Computed values

## GeSb2Te4(10-11) surface [R-3m], 7.3 Å thick
LDA results
work function: 4.80 eV

## Ni2CuAl(110) surface [Pmmm], 8.2 Å thick
optPBE-vdW results
work function: 4.97 eV

## HfSn2Se6 [P-31m], free-standing 2D crystal, thickness of 2 layers
GGA-PBEsol results
electron affinity: 5.77 eV

## La2Pt3Zn4In [P-4m2], neutral In-on-Zn antisite (site 2 of 3), 30-atom cell, from the pure elements
PET-OMat-S (machine-learned potential) results
defect formation energy: 0.17 eV

## CsAsF4(100) surface [C2], 11.4 Å thick
HSEsol+SOC results
computed smallest direct gap: 6.307 eV

## ordered HfSe1.5Te0.5 [P2/m]
r²SCAN+D3(BJ) results
lattice constant a: 6.579 Å
lattice constant b: 3.796 Å
lattice constant c: 12.88 Å

## MgLaZnIn(110) surface [F-43m], 5.1 Å thick
GGA-PBEsol results
work function: 3.45 eV

## ordered Zr0.2Ti0.8(110) surface [I4/m], 13.9 Å thick
GGA-PBEsol results
density of states within about 0.2 eV of the Fermi level: 1.502 states/eV per atom